{"formula": "orthorhombic LaPtAl₄", "sg": "#63", "xc": "r2SCAN+rVV10", "elongation of the Wulff shape": 1.01, "flatness of the equilibrium crystal habit": 1.03, "fractional area of the dominant set of symmetry-equivalent faces on the Wulff polyhedron [%]": 19, "surface energy weighted by Wulff facet area fractions [J/m^2]": 1.486, "formation energy E_f of 5 nm NPs [eV atom⁻¹]": -0.557, "equilibrium morphology sphericity": 0.97}
{"formula": "rhombohedral CaLa₂CoO₆", "sg": "#148", "case": "start: r²SCAN", "xc": "DFT (r2SCAN)", "r2SCAN mean-field band gap underlying one-shot GW [eV]": 0.74}
{"formula": "VIn31P32", "sg": "P-43m", "xc": "r2SCAN+rVV10", "formation energy per atom [eV atom⁻¹]": -0.35}
{"formula": "CaB2C6", "sg": "Fmm2", "xc": "DFT (r2SCAN)", "calculated electronic band gap [eV]": 0.75}
{"formula": "hexagonal ZnTe (zinc telluride)", "sg": "#181", "case": "phosphorus at the tellurium position", "xc": "the study of a defect (r2SCAN+rVV10, against HSE06's band edges)", "ΔHf of the defect at EF = E_VBM + Eg/2 in its most favorable growth limit [eV]": 0.27}
{"formula": "monoclinic Mn₅O₈", "sg": "#12", "case": "neutral manganese monovacancy", "xc": "r2SCAN+U", "M_tot(with vacancy) − M_tot(pristine) [μB]": 3}
{"formula": "(1 0 0)-oriented monoclinic ScP₅ surface", "sg": "#11", "case": "atoms: as cut, against: InP", "xc": "r2SCAN+rVV10", "E_vac − E_VBM (semilocal DFT) [eV]": 2.64, "electron affinity (semilocal DFT) [eV]": 2.28}
{"formula": "tetragonal In₂SbP", "sg": "#115", "xc": "r2SCAN+rVV10", "formation energy per atom [eV atom⁻¹]": -0.23}
{"formula": "trigonal YHf₁₅Ti₁₆Al₁₆", "sg": "#164", "xc": "DFT (r2SCAN)", "formation energy per atom [eV atom⁻¹]": -0.33}
{"formula": "orthorhombic PtAg₂S", "sg": "#63", "xc": "DFT (r2SCAN)", "cell volume per atom [Å3/atom]": 17.6}
{"formula": "tetragonal Ca₃FeAlHf₂SiO₁₂", "sg": "#122", "xc": "r2SCAN+U", "density ρ [g/cc]": 5.29, "energy relative to the most stable decomposition products [meV atom⁻¹]": -7}
{"formula": "Hf2Cu2In", "sg": "P42/mnm", "xc": "r2SCAN+rVV10", "density ρ [g/cc]": 11.64, "energy relative to the most stable decomposition products [meV atom⁻¹]": -69, "cohesive energy of the solid [eV atom⁻¹]": 5.15, "total DOS at the Fermi energy [per eV per atom]": 0.63}